Simulation summary

At the rev-vdW-DF2 level, star-C4 adsorbed on Ru(10-15) (star-C4: three bare carbon atoms around a fourth) shows a minimum bond length from adsorbed-species carbon to surface ruthenium of 1.94 Å and a maximum C–C bond distance in the adsorbate of 1.50 Å.